Relaxed structures from a DFT study of Mg on Ga's site next to Si on As's site in GaAs (F-43m)

They can include metastable forms, forms that only their symmetry keeps from distorting, and reference structures, such as a clean host or a free molecule. Many lattices were held, and may come from another functional. Learned potentials proposed many of the starting structures, and made any amorphous part.

A supercell with the defect (107 As, 107 Ga, 1 Mg and 1 Si atoms), relaxed in r2SCAN:
216
Lattice="0 0 -17.0037 17.0042 0 0 0 -17.0043 0" pbc="T T T"
Ga 11.341 -17 -16.999
Ga 0.005 -5.662 -16.999
Ga 5.682 -5.681 -17.001
Ga 14.185 -2.816 -16.969
As 7.086 -15.589 -15.589
As 12.758 -15.585 -15.585
As 4.247 -12.759 -15.596
As 9.919 -12.752 -15.586
As 15.559 -12.735 -15.589
As 1.414 -9.919 -15.59
As 7.083 -9.921 -15.586
As 12.747 -9.911 -15.587
As 4.251 -7.086 -15.586
As 9.917 -7.086 -15.585
As 15.588 -7.083 -15.586
As 7.091 -4.257 -15.586
As 12.751 -4.253 -15.581
As 1.42 -4.245 -15.584
As 4.269 -1.437 -15.581
As 9.92 -1.417 -15.586
As 15.57 -1.433 -15.491
Si 1.6 -15.412 -15.404
Ga 5.66 -14.179 -14.176
Ga 11.339 -14.174 -14.172
Ga 16.946 -14.203 -14.2
Ga 2.822 -11.348 -14.182
Ga 8.5 -11.34 -14.173
Ga 14.158 -11.326 -14.168
Ga 0 -8.501 -14.169
Ga 5.663 -8.506 -14.174
Ga 11.333 -8.501 -14.17
Ga 2.832 -5.665 -14.172
Ga 8.502 -5.672 -14.17
Ga 14.17 -5.67 -14.166
Ga 5.679 -2.843 -14.166
Ga 11.331 -2.837 -14.166
Ga 2.823 -0.03 -14.182
Ga 8.503 -0.002 -14.168
Ga 16.989 -2.857 -14.138
Ga 14.138 -0.023 -14.137
As 9.918 -15.586 -12.752
As 1.408 -12.758 -12.757
As 7.081 -12.755 -12.755
As 12.75 -12.751 -12.751
As 4.247 -9.927 -12.757
As 9.916 -9.92 -12.753
As 15.584 -9.916 -12.752
As 1.418 -7.085 -12.753
As 7.083 -7.089 -12.754
As 12.75 -7.087 -12.751
As 4.253 -4.254 -12.751
As 9.916 -4.256 -12.75
As 4.262 -15.595 -12.742
As 15.557 -15.589 -12.73
As 15.583 -4.276 -12.726
As 1.423 -1.436 -12.735
As 7.09 -1.421 -12.75
As 12.722 -1.424 -12.722
Ga 2.828 -14.179 -11.344
Ga 8.5 -14.173 -11.337
Ga 14.156 -14.168 -11.322
Ga 5.664 -11.341 -11.34
Ga 11.333 -11.338 -11.337
Ga 16.99 -11.337 -11.335
Ga 2.83 -8.506 -11.341
Ga 8.5 -8.504 -11.338
Ga 14.168 -8.501 -11.333
Ga 0.003 -5.681 -11.322
Ga 5.667 -5.672 -11.337
Ga 11.336 -5.669 -11.334
Ga 2.838 -2.843 -11.325
Ga 8.504 -2.837 -11.332
Ga 14.168 -2.837 -11.331
Ga 0 -0.003 -11.341
Ga 5.677 -0.01 -11.326
Ga 11.321 0.001 -11.319
As 1.415 -15.589 -9.918
As 7.088 -15.587 -9.916
As 12.745 -15.587 -9.91
As 4.249 -12.755 -9.923
As 9.916 -12.753 -9.92
As 15.583 -12.751 -9.914
As 1.418 -9.921 -9.921
As 7.083 -9.921 -9.921
As 12.75 -9.918 -9.919
As 4.25 -7.089 -9.921
As 9.918 -7.086 -9.918
As 15.585 -7.088 -9.912
As 1.418 -4.256 -9.913
As 7.085 -4.255 -9.919
As 12.752 -4.253 -9.913
As 4.254 -1.421 -9.914
As 9.915 -1.42 -9.91
As 15.587 -1.417 -9.917
Ga -0.001 -14.171 -8.5
Ga 5.667 -14.174 -8.504
Ga 11.332 -14.17 -8.499
Ga 2.831 -11.34 -8.504
Ga 8.5 -11.338 -8.504
Ga 14.167 -11.332 -8.5
Ga 5.666 -8.504 -8.504
Ga 11.335 -8.501 -8.501
Ga 16.997 -8.502 -8.502
Ga 2.834 -5.672 -8.502
Ga 8.503 -5.669 -8.501
Ga 14.17 -5.665 -8.496
Ga 0.002 -2.834 -8.501
Ga 5.672 -2.837 -8.5
Ga 11.34 -2.833 -8.496
Ga 2.836 -0.002 -8.501
Ga 8.504 -0.002 -8.5
Ga 14.171 0 -8.499
As 4.252 -15.587 -7.086
As 9.917 -15.587 -7.087
As 15.587 -15.587 -7.083
As 1.417 -12.752 -7.085
As 7.084 -12.753 -7.088
As 12.749 -12.75 -7.087
As 4.251 -9.92 -7.088
As 9.918 -9.918 -7.086
As 15.585 -9.91 -7.088
As 1.419 -7.086 -7.087
As 7.085 -7.086 -7.086
As 12.753 -7.082 -7.083
As 4.254 -4.256 -7.088
As 9.921 -4.251 -7.083
As 15.589 -4.247 -7.08
As 1.418 -1.417 -7.084
As 7.094 -1.421 -7.089
As 12.757 -1.416 -7.079
Ga 0.005 -17 -5.663
Ga 11.334 -17 -5.67
Ga 2.832 -14.174 -5.666
Ga 8.505 -14.17 -5.672
Ga 14.166 -14.166 -5.672
Ga 0.001 -11.321 -5.682
Ga 5.667 -11.338 -5.672
Ga 11.337 -11.333 -5.668
Ga 2.833 -8.501 -5.671
Ga 8.503 -8.501 -5.669
Ga 14.17 -8.495 -5.664
Ga -0.001 -5.668 -5.668
Ga 5.67 -5.669 -5.668
Ga 11.34 -5.664 -5.664
Ga 2.838 -2.837 -5.673
Ga 8.508 -2.833 -5.665
Ga 14.18 -2.823 -5.654
Ga 5.685 0.001 -5.683
As 7.094 -15.587 -4.259
As 12.746 -15.583 -4.258
As 4.253 -12.751 -4.254
As 9.917 -12.75 -4.255
As 15.58 -12.723 -4.282
As 1.417 -9.911 -4.258
As 7.085 -9.918 -4.254
As 12.752 -9.912 -4.252
As 4.253 -7.087 -4.254
As 9.921 -7.082 -4.251
As 1.423 -4.253 -4.253
As 7.091 -4.253 -4.252
As 4.281 -1.425 -4.282
As 1.419 -15.585 -4.246
As 15.589 -7.078 -4.246
As 12.759 -4.245 -4.245
As 9.925 -1.416 -4.248
As 15.598 -1.404 -4.23
Ga 16.977 -14.14 -2.864
Ga 2.866 -0.023 -2.866
Ga 14.177 -16.965 -2.827
Ga 5.682 -14.167 -2.849
Ga 11.333 -14.166 -2.838
Ga 2.836 -11.326 -2.846
Ga 8.504 -11.332 -2.838
Ga 14.167 -11.33 -2.837
Ga 0.001 -8.5 -2.832
Ga 5.671 -8.501 -2.836
Ga 11.34 -8.495 -2.834
Ga 2.838 -5.67 -2.834
Ga 8.508 -5.665 -2.834
Ga 14.182 -5.65 -2.823
Ga 0.035 -2.816 -2.819
Ga 5.673 -2.837 -2.836
Ga 11.35 -2.823 -2.824
Ga 8.505 0 -2.833
As 4.274 -15.589 -1.447
As 9.921 -15.587 -1.417
As 15.559 -15.5 -1.445
As 7.09 -12.751 -1.421
As 1.415 -12.735 -1.445
As 12.723 -12.723 -1.425
As 4.252 -9.916 -1.42
As 9.916 -9.91 -1.42
As 15.587 -9.917 -1.418
As 1.417 -7.083 -1.416
As 7.092 -7.088 -1.419
As 12.758 -7.078 -1.415
As 4.278 -4.276 -1.421
As 9.924 -4.247 -1.416
As 15.602 -4.226 -1.402
As 1.512 -1.433 -1.434
As 7.087 -1.417 -1.418
As 12.774 -1.404 -1.406
Ga 2.804 -14.203 -0.058
Mg 17.002 -16.988 -0.002
Ga 8.504 -14.17 -0.001
Ga 14.14 -14.14 -0.027
Ga -0.002 -11.342 -0.002
Ga 5.669 -11.337 -0.014
Ga 11.322 -11.321 0.001
Ga 2.834 -8.501 0
Ga 8.502 -8.502 -0.007
Ga 14.172 -8.5 0.001
Ga 11.336 -5.668 -0.001
Ga 2.866 -2.857 -0.015
Ga 8.503 -2.834 0.002
Ga 5.664 -0.003 0
